Simulation summary

| Crystal | Symmetry | System | Method | Remark | Average phonon-defect scattering rate at 2 THz due to force-constant changes only [ns⁻¹] | Average phonon-defect scattering rate at 3 THz due to force-constant changes only [ns⁻¹] | Average phonon-defect scattering rate at 4 THz due to force-constant changes only [ns⁻¹] | Average phonon-defect scattering rate at 6 THz due to force-constant changes only [ns⁻¹] | Average phonon-defect scattering rate at 8 THz due to force-constant changes only [ns⁻¹] | Average phonon-defect scattering rate at 12 THz due to force-constant changes only [ns⁻¹] |
|---|---|---|---|---|---|---|---|---|---|---|
| 4H-carborundum | No. 186 | Sb at the C position, 4H, on C(h), q = 0, 2S = 1, n_def = 1 × 10^20 cm^-3 | r²SCAN + T-matrix and Boltzmann transport | this method missed its lab check; leaves out scattering by the defect's spin or reorientation | 0.10 | 0.55 | 2.0 | 22 | 140 | 96 |